amorphous Hf–La–Ti–O (21.8 at.% Hf, 10.5 at.% La, 2.8 at.% Ti and 64.9 at.% O) by r2SCAN (remark: a learned potential made the glass) => static dielectric constant 21.5
amorphous Si–Al–B–O–N (23.1 at.% Si, 7.9 at.% Al, 5 at.% B, 60.8 at.% O and 3.2 at.% N) by r2SCAN (remark: a learned potential made the glass) => static dielectric constant 4.33
amorphous Hf67Si23La10 oxynitride with 19% N by r2SCAN (remark: a learned potential made the glass) => static dielectric constant 16.9
amorphous Al–Sc–La–O (22.4 at.% Al, 11.2 at.% Sc, 6.4 at.% La and 60 at.% O) by r2SCAN (remark: a learned potential made the glass) => static dielectric constant 15.4
amorphous Si–Ti–O (26 at.% Si, 7.3 at.% Ti and 66.7 at.% O) by r2SCAN (remark: a learned potential made the glass) => static dielectric constant 5.41
amorphous Ta–Si–O (26.3 at.% Ta, 2.6 at.% Si and 71.1 at.% O) by r2SCAN (remark: a learned potential made the glass) => static dielectric constant 16.1
amorphous Al55Si40B5 oxide by r2SCAN (remark: a learned potential made the glass) => static dielectric constant 6.17
amorphous Si64H36 at 1.860 g/cm³ by r2SCAN (remark: a learned potential made the glass) => static dielectric constant 9.68
amorphous Al–Si–O–N (27.1 at.% Al, 14.6 at.% Si, 35.6 at.% O and 22.8 at.% N) by r2SCAN (remark: a learned potential made the glass) => static dielectric constant 8.20
amorphous In90Sn10 oxide by r2SCAN (remark: a learned potential made the glass) => static dielectric constant 15.9
amorphous Al–Y–Zr–O (23 at.% Al, 10.9 at.% Y, 5.1 at.% Zr and 61 at.% O) by r2SCAN (remark: a learned potential made the glass) => static dielectric constant 13.0
amorphous Hf–In–Sn–Zn–O (11.3 at.% Hf, 11.3 at.% In, 7.5 at.% Sn, 7.5 at.% Zn and 62.3 at.% O) by r2SCAN (remark: a learned potential made the glass) => static dielectric constant 17.1
amorphous Ta89Y11 oxide by r2SCAN (remark: a learned potential made the glass) => static dielectric constant 18.9
amorphous SbSeS (atomic ratio Sb:Se:S = 20:32:48) by r2SCAN (remark: a learned potential made the glass) => static dielectric constant 13.6
amorphous Hf36Sc36Ta28 oxide by r2SCAN (remark: a learned potential made the glass) => static dielectric constant 20.7
amorphous Al86Mg14 oxide by r2SCAN (remark: a learned potential made the glass) => static dielectric constant 8.51
amorphous Zr–Al–Hf–Y–O–N (19.1 at.% Zr, 12.6 at.% Al, 4.5 at.% Hf, 4.5 at.% Y, 32.7 at.% O and 26.7 at.% N) by r2SCAN (remark: a learned potential made the glass) => static dielectric constant 20.9
amorphous Zr–Ti–Al–Hf–O (23.1 at.% Zr, 4.4 at.% Ti, 4.1 at.% Al, 2.4 at.% Hf and 66 at.% O) by r2SCAN (remark: a learned potential made the glass) => static dielectric constant 22.7
amorphous Zr–La–Hf–O (17.1 at.% Zr, 13.1 at.% La, 5.3 at.% Hf and 64.5 at.% O) by r2SCAN (remark: a learned potential made the glass) => static dielectric constant 22.7
amorphous In–Sn–Ge–O (24.7 at.% In, 9 at.% Sn, 3.7 at.% Ge and 62.5 at.% O) by r2SCAN (remark: a learned potential made the glass) => static dielectric constant 15.7
amorphous Hf72Ti20Zr8 oxide by r2SCAN (remark: a learned potential made the glass) => static dielectric constant 22.8
amorphous GeSiSbSe (atomic ratio Ge:Si:Sb:Se = 11:5:9:75) by r2SCAN (remark: a learned potential made the glass) => static dielectric constant 9.20
amorphous Hf42La31Al15Zr12 oxide by r2SCAN (remark: a learned potential made the glass) => static dielectric constant 20.5
amorphous Ta–Nb–La–O (19.9 at.% Ta, 7 at.% Nb, 2.3 at.% La and 70.8 at.% O) by r2SCAN (remark: a learned potential made the glass) => static dielectric constant 20.2
amorphous Ta–Nb–O (15.7 at.% Ta, 12.9 at.% Nb and 71.4 at.% O) by r2SCAN (remark: a learned potential made the glass) => static dielectric constant 20.3
amorphous Si–Y–O–N (29.3 at.% Si, 12 at.% Y, 22.9 at.% O and 35.8 at.% N) by r2SCAN (remark: a learned potential made the glass) => static dielectric constant 12.1
amorphous Si76Ba17B7 oxide by r2SCAN (remark: a learned potential made the glass) => static dielectric constant 5.71
amorphous B–Al–O–N (28.6 at.% B, 14.1 at.% Al, 44.2 at.% O and 13.2 at.% N) by r2SCAN (remark: a learned potential made the glass) => static dielectric constant 5.73
amorphous Ti–La–Zr–O (17.9 at.% Ti, 14.7 at.% La, 3.2 at.% Zr and 64.2 at.% O) by r2SCAN (remark: a learned potential made the glass) => static dielectric constant 23.9
amorphous Ca36B35Al29 oxide by r2SCAN (remark: a learned potential made the glass) => static dielectric constant 9.51
amorphous Si–Ca–O–N (22.6 at.% Si, 20.8 at.% Ca, 37.9 at.% O and 18.7 at.% N) by r2SCAN (remark: a learned potential made the glass) => static dielectric constant 11.4
amorphous Si–Zr–Y–O–N (28.4 at.% Si, 9.6 at.% Zr, 2 at.% Y, 22.2 at.% O and 37.8 at.% N) by r2SCAN (remark: a learned potential made the glass) => static dielectric constant 11.6